First-principles data

The adsorbed product of the step AlCl3 → AlCl2* + Cl* on pristine Ir(111) (coverage = 0.98/nm2) was studied in r²SCAN on r²SCAN+rVV10 geometries (remark: the product may have lower forms), where its Φ (with adsorbate) equals 5.71 eV.

The adsorbed product of the step N2H4 → NH2* + NH2* (N2H4 dissociates at its N-N bond) on pristine Ru(0001) (coverage = 0.99/nm2) was studied in r²SCAN on r²SCAN+rVV10 geometries (remark: the product may have lower forms), where its Φ (with adsorbate) equals 4.20 eV.

Within r²SCAN on r²SCAN+rVV10 geometries, intact adsorbed GeH4 on Mo(110)-(2×1) with 0.5 ML of O in threefold hollow sites (coverage = 0.89/nm2) (remark: at best metastable, as a reacted form is lower) is found to have a Φ (with adsorbate) of 4.57 eV.

Reacted HfCl4 (split into Cl3Hf (on Co and Si) and Cl (on Co and Si)) on bare CoSi₂(111) slab whose topmost trilayer is Si–Co–Si (coverage = 0.91/nm2) was studied in r²SCAN on r²SCAN+rVV10 geometries (remark: other products may be lower), where its Φ (with adsorbate) equals 5.29 eV.

Within r²SCAN on r²SCAN+rVV10 geometries, reacted SF6 (split into F3S (on Ni) and 3 × F (on Si)) on clean NiSi(010) (Pnma setting, b the shortest axis) (coverage = 0.89/nm2) (remark: the thin slab distorts; the surface is metastable, as it has a lower form; other products may be lower) is found to have a Φ (with adsorbate) of 5.02 eV.

Intact adsorbed CO2 on bare TiN (100) substrate (coverage = 0.86/nm2) was studied in r²SCAN on r²SCAN+rVV10 geometries, where its Φ (with adsorbate) equals 3.55 eV.

Within r²SCAN on r²SCAN+rVV10 geometries, intact adsorbed MoOCl4 on bare RuAl (110) substrate (coverage = 1.00/nm2) (remark: at best metastable, as a reacted form is lower) is found to have a Φ (with adsorbate) of 5.44 eV.

Within r²SCAN on r²SCAN+rVV10 geometries, the adsorbed product of the step MoCl4* → MoCl3* + Cl* (earlier: MoCl5 dissociates at its bond to Cl) on pristine W(110) (coverage = 0.88/nm2) (remark: the product may have lower forms) is found to have a Φ (with adsorbate) of 4.36 eV.